{"compound": "monoclinic gallium sesquioxide", "system": "Ca_Ga-Ge_Ga associate, charge +1, spin 1/2, on the Ga site with 4 O at a mean 1.84 Å and the Ga site with 6 O at a mean 2.00 Å, about C1 symmetry, nucleus: O with 3 Ga at 1.84 to 1.96 Å, 2.81 Å from the atom with the most spin", "method": "HSE06", "principal component of A(¹⁷O) with the smallest absolute value [MHz]": -1.81, "¹⁷O principal hyperfine coupling constant (middle by magnitude) [MHz]": -2.05, "principal component of A(¹⁷O) with the largest absolute value [MHz]": -30.9, "core spin-polarisation contribution to A_iso(¹⁷O) [MHz]": 7.97}
{"compound": "monoclinic hafnium(IV) oxide", "space_group": "P2_1/c, no. 14", "system": "W_Hf-H_i associate, charge -1, spin 1, about C1 symmetry, nucleus: O with 2 Hf at 2.02 to 2.10 Å, 1 W at 2.04 Å and 1 H at 2.13 Å, 2.04 Å from the atom with the most spin", "method": "HSE06", "principal component of A(¹⁷O) with the smallest absolute value [MHz]": -2.55, "¹⁷O principal hyperfine coupling constant (middle by magnitude) [MHz]": 2.93, "principal component of A(¹⁷O) with the largest absolute value [MHz]": 6.74, "core spin-polarisation contribution to A_iso(¹⁷O) [MHz]": 1.22}
{"compound": "monoclinic ZrO2", "space_group": "P21/c", "system": "Ga on Zr's site, charge +2, spin 3/2, about C1 symmetry, nucleus: O with 3 Zr at 2.06 to 2.14 Å, 4.72 Å from the atom with the most spin", "method": "HSE06", "remark": "a lower, rearranged state exists", "principal component of A(¹⁷O) with the smallest absolute value [MHz]": 0.52, "¹⁷O principal hyperfine coupling constant (middle by magnitude) [MHz]": 0.72, "principal component of A(¹⁷O) with the largest absolute value [MHz]": -10.2, "core spin-polarisation contribution to A_iso(¹⁷O) [MHz]": 3.07}
{"compound": "rutile GeO2", "space_group": "P42/mnm", "system": "Rh on Ge's site, charge 0, spin 1/2, about D2h symmetry, nucleus: O with 2 Ge at 1.86 to 1.89 Å and 1 Rh at 1.95 Å, 1.95 Å from the atom with the most spin, mean of 4 alike", "method": "HSE06", "principal component of A(¹⁷O) with the smallest absolute value [MHz]": 2.47, "¹⁷O principal hyperfine coupling constant (middle by magnitude) [MHz]": 4.19, "principal component of A(¹⁷O) with the largest absolute value [MHz]": -16.5, "core spin-polarisation contribution to A_iso(¹⁷O) [MHz]": 4.26}
{"compound": "periclase (magnesium monoxide)", "system": "Ti_Mg-H_i associate, charge -1, spin 1, about C3v symmetry, nucleus: O with 5 Mg at 1.95 to 2.25 Å, 1 H at 2.10 Å and 1 Ti at 2.24 Å, 2.24 Å from the atom with the most spin, mean of 3 alike", "method": "HSE06", "principal component of A(¹⁷O) with the smallest absolute value [MHz]": 1.08, "¹⁷O principal hyperfine coupling constant (middle by magnitude) [MHz]": -2.26, "principal component of A(¹⁷O) with the largest absolute value [MHz]": 4.47, "core spin-polarisation contribution to A_iso(¹⁷O) [MHz]": 1.28}
{"compound": "alpha-aluminum(III) oxide", "system": "Hf_Al-V_O associate, charge -1, spin 1, about C1 symmetry, nucleus: O with 4 Al at 1.82 to 1.97 Å, 3.15 Å from the atom with the most spin", "method": "HSE06", "remark": "the ground state is unsure", "principal component of A(¹⁷O) with the smallest absolute value [MHz]": -22.3, "¹⁷O principal hyperfine coupling constant (middle by magnitude) [MHz]": -22.4, "principal component of A(¹⁷O) with the largest absolute value [MHz]": -31.5, "core spin-polarisation contribution to A_iso(¹⁷O) [MHz]": 1.97}
{"compound": "HfSiO4", "space_group": "I41/amd", "system": "Al on Si's site next to Si on Hf's site, charge -2, spin 1/2, about C1 symmetry, nucleus: O with 2 Si at 1.65 to 1.76 Å and 1 Hf at 2.35 Å, 1.76 Å from the atom with the most spin", "method": "HSE06", "principal component of A(¹⁷O) with the smallest absolute value [MHz]": -79.1, "¹⁷O principal hyperfine coupling constant (middle by magnitude) [MHz]": -79.3, "principal component of A(¹⁷O) with the largest absolute value [MHz]": -102, "core spin-polarisation contribution to A_iso(¹⁷O) [MHz]": 4.62}
{"compound": "diamond cubic Si", "space_group": "Fd-3m", "system": "Te on Si's site next to interstitial O, charge +1, spin 1/2, about Cs symmetry, nucleus: O with 2 Si at 1.60 to 1.63 Å, part of the defect, 4.02 Å from the atom with the most spin", "method": "HSE06", "remark": "probably depends on the cell's size", "principal component of A(¹⁷O) with the smallest absolute value [MHz]": 0.53, "¹⁷O principal hyperfine coupling constant (middle by magnitude) [MHz]": 0.54, "principal component of A(¹⁷O) with the largest absolute value [MHz]": -1.16, "core spin-polarisation contribution to A_iso(¹⁷O) [MHz]": 0.41}
{"compound": "α-quartz silicon(IV) oxide", "space_group": "P3_221, no. 154", "system": "S_O-O_i associate, charge +1, spin 1/2, about C1 symmetry, nucleus: O with 2 Si at 1.61 to 1.62 Å, 2.98 Å from the atom with the most spin", "method": "HSE06", "principal component of A(¹⁷O) with the smallest absolute value [MHz]": -2.86, "¹⁷O principal hyperfine coupling constant (middle by magnitude) [MHz]": -2.88, "principal component of A(¹⁷O) with the largest absolute value [MHz]": -11.7, "core spin-polarisation contribution to A_iso(¹⁷O) [MHz]": 2.17}
{"compound": "wurtzite zinc monoxide", "system": "Ag_Zn-Mg_Zn associate, charge 0, spin 1/2, about C1 symmetry, nucleus: O with 3 Zn at 1.94 to 1.99 Å and 1 Ag at 2.08 Å, 2.08 Å from the atom with the most spin", "method": "HSE06", "principal component of A(¹⁷O) with the smallest absolute value [MHz]": 2.27, "¹⁷O principal hyperfine coupling constant (middle by magnitude) [MHz]": 2.42, "principal component of A(¹⁷O) with the largest absolute value [MHz]": -79.6, "core spin-polarisation contribution to A_iso(¹⁷O) [MHz]": 23.3}
{"compound": "hafnium zirconate (HfZrO4)", "space_group": "Pc, no. 7", "system": "point defect Co_Hf, polar orthorhombic phase, Hf and Zr in alternate (001) planes, charge -3, spin 1, about C1 symmetry, nucleus: O with 1 Hf at 1.98 Å, 1 Zr at 2.04 Å and 1 Co at 2.09 Å, 2.09 Å from the atom with the most spin", "method": "HSE06", "principal component of A(¹⁷O) with the smallest absolute value [MHz]": -10.8, "¹⁷O principal hyperfine coupling constant (middle by magnitude) [MHz]": -11.2, "principal component of A(¹⁷O) with the largest absolute value [MHz]": -16.8, "core spin-polarisation contribution to A_iso(¹⁷O) [MHz]": 0.66}
{"compound": "rutile titanium(IV) oxide", "system": "point defect Fe_Ti, charge -1, spin 5/2, about D2h symmetry, nucleus: O with 2 Ti at 1.90 to 1.91 Å and 1 Fe at 2.02 Å, 2.02 Å from the atom with the most spin, mean of 2 alike", "method": "HSE06", "principal component of A(¹⁷O) with the smallest absolute value [MHz]": -9.88, "¹⁷O principal hyperfine coupling constant (middle by magnitude) [MHz]": -10.7, "principal component of A(¹⁷O) with the largest absolute value [MHz]": -15.5, "core spin-polarisation contribution to A_iso(¹⁷O) [MHz]": 1.73}